Computed values

Mg6Al2N (Fm-3m), on the lattice of Mg6Ga2N by WC -> calculated band gap 0.0 eV
Na2H2ClF3 (Pm), +1.5% biaxial strain in the (001) plane by sX-LDA -> calculated band gap 5.5 eV